DFT results

Q: What does r2SCAN+D3(BJ) give for α-N in Pa-3 (started as Pa-3) (remark: doubtful: two programs disagree under rev-vdW-DF2)?
A: The atomic volume is 19.7 Å3/atom.

Q: What does DFT-PBEsol give for Pb3Nb2HfO9 in P-3m1?
A: The formation energy is -2.20 eV atom⁻¹.

Task: estimate the PET-OMAD-S (machine-learned potential) result for AgCuS6 in C2/m, No. 12 (remark: doubtful: it includes the strain energy of another functional's geometry).
Answer: formation energy 0.00 eV atom⁻¹

Q: What does hybrid DFT (HSE06) give for BaSr2Lu2O6 in I4/mmm?
A: The computed band-gap energy is 3.90 eV.

Task: estimate the TASK result for C14H8N2 in P21 (remark: doubtful: this method may have relaxed the cell to another structure than the given one).
Answer: CBM effective mass 2.71 m₀

Task: estimate the SOGGA result for Ni5CuGa4 in P4/mmm, No. 123 (-0.8% biaxial strain in the (001) plane) (remark: doubtful).
Answer: strain energy 0.166 meV atom⁻¹

Q: What does SG4 give for ordered HgBe2Se1.5Te1.5 in P3m1, No. 156?
A: The bulk modulus B0 is 57 GPa.

Q: What does rSCAN give for Mo2GaC MAX phase (-0.8% uniaxial strain along [0001])?
A: The mean density of states in a window of roughly ±0.2 eV centred on EF is 0.549 states/eV per atom.

Task: estimate the DFT (r2SCAN) result for InB4P5 in R3m, No. 160.
Answer: crystal density 3.637 g/cm³, ⟨dNN⟩ 2.012 Å, cell length a 3.164 Å, c lattice constant 49.43 Å and mean distance between the indium site and the 4 closest atoms 3.039 Å

Task: estimate the hybrid DFT (HSE06) result for Ta3O8 in Pmma, No. 51 (-0.75% uniaxial strain along [010]).
Answer: mean density of states in a window of roughly ±0.4 eV centred on EF 0.307 states/eV per atom, strain energy 1.307 meV atom⁻¹ and axial stress under uniaxial loading (tensile positive) -4.348 GPa

Q: What does mBEEF give for scheelite-type barium tungsten oxide (-3.6% uniaxial strain along [001])?
A: The atomic volume is 17.1 Å3/atom.

Task: estimate the hybrid DFT (HSE06) result for TiCoPtZn in F-43m, No. 216 (on the lattice of TiCoNiZn).
Answer: bulk modulus B0 320 GPa

Q: What does DFT-PBEsol give for EuS2 in P21/c?
A: The atomic volume is 20.4 Å3/atom.

Q: What does PBE0 give for Ga4SiC4 in P63mc, No. 186 (+1.5% biaxial strain in the (0001) plane)?
A: The computed band-gap energy is 2.39 eV.

Task: estimate the HSE06+BSE result for kyanite (Al2SiO5) (-2.4% biaxial strain in the (100) plane).
Answer: BSE refractive index at 589 nm 1.748
Experimentally, unstrained Al2SiO5 (kyanite, P-1) has a refractive index of 1.72 (at 589 nm).

Task: estimate the MACE-MPA-0 (machine-learned potential) result for Ta3W2Mo3 in Immm, No. 71 (+2.4% uniaxial strain along [010]).
Answer: strain energy 7.687 meV atom⁻¹ and axial stress under uniaxial loading (tensile positive) 6.173 GPa